Calculated properties

Task: estimate the vdW-DF-cx result for 3C-CSi.
Answer: vL (polycrystal) 12.18 km s⁻¹, polycrystalline shear wave velocity 7.709 km s⁻¹ and Debye temperature from elastic wave velocities 1149 K
In the lab, it shows a longitudinal speed of sound of 11.2 km/s (cubic) and a Debye temperature of 1200 K (3C, 300 K). In the lab, CSi (phase not stated) shows a transverse speed of sound of 7600 m/s, or 7.6 km/s (ceramic, 1.8% porosity).